DFT results

Crystal	Case	Method	Remark	Result
OH-terminated anatase TiO2(001) with 4.7 terminal OH groups per nm²	reaction O-Ti(NMe2)3* → O-Ti(NMe2)(NMeCH2)* + HNMe2 (hydrogen transfer between ligands; following O-H* + Ti(NMe2)4 → O-Ti(NMe2)3* + HNMe2; the grafted Ti is bonded to one O of the surface), 1.28 nm² cell	r2SCAN+rVV10	not checked against measurements; the starting surface has a lower form	reaction energy ΔEr to the isolated products 2.51 eV; ΔEr at the best site identified, products at infinite separation 1.67 eV; reaction energy to the adsorbed products, before desorption 1.01 eV; E_des (product) 1.50 eV
Al(C2H5)3Br* + ZrBr3* → Al(C2H5)2Br* + Zr(C2H5)Br3* on the Al-terminated D023 ZrAl3(110) surface	-	optB88-vdW//rev-vdW-DF2	this method puts whole depositions too far uphill	ΔrE for separately adsorbed species -0.92 eV
reaction Si(CH3)3(OCH(CH2N(CH3)2)(CH3))* → dmap* + Si(CH3)3* on Ni(111)	dmap: 1-dimethylamino-2-propoxide	rev-vdW-DF2	not checked against measurements	ΔrE for separately adsorbed species -0.13 eV
carbon-depositing step CH2C* → CH2* + C* on the (100) face of rhodium	-	optB88-vdW//rev-vdW-DF2	not checked against measurements	ΔrE for separately adsorbed species -0.06 eV
CNH* → CN* + H* step on the (101) face of Al/Cu-terminated θ-CuAl2	-	r2SCAN+rVV10//rev-vdW-DF2	not checked against measurements	ΔrE for separately adsorbed species -0.31 eV
amorphous MgSiO3	reaction Si-O + HCl → Si-Cl + H-O of one molecule with one Si-O bond, at one 1.6 Å bond picked as typical, with the attacked Si bonded to 4 O, and the leaving O to 1 Si and 2 Mg at angles of 103° and 137° to the bond	rev-vdW-DF2 on r2SCAN+rVV10 geometries	the same calculation in r2SCAN+rVV10 missed its lab check on reaction energies; a learned potential made the glass; other bonds change too; the search is unsure in glasses with a metal; the molecule splits at another bond first; counted from a lower form of the glass	ΔEr with respect to the isolated gas molecule and the empty glass host (exothermic if < 0) 0.44 eV
α-cristobalite SiO2(101) surface with 4.9 single silanol groups/nm²	reaction O-Zr(NEtMe)3* + H → O-Zr(NEtMe)2(NMeCHMe)* + H2 (hydrogen abstraction by a radical; following O-H* + Zr(NEtMe)4 → O-Zr(NEtMe)3* + HNEtMe; the grafted Zr is bonded to one O and one OH of the surface), 1.63 nm² cell	RPBE//r2SCAN+rVV10	not checked against measurements	reaction energy from separated reactants to separated products -0.98 eV; ΔE (separated reactants → adsorbed products, before desorption) -0.94 eV; energy cost of releasing the product molecule from the surface into the gas phase -0.04 eV
the reaction Al(C2H5)3* + RuF5* → Al(C2H5)3F* + RuF4* on Al/Ru-terminated RuAl(110)	-	r2SCAN+rVV10//rev-vdW-DF2	this method puts whole depositions too far uphill; a bond is so stretched that an adsorbate may be little more than its pieces; the energy of spin polarization is rev-vdW-DF2's; the slab's lower magnetic state isn't used	ΔrE for separately adsorbed species -1.30 eV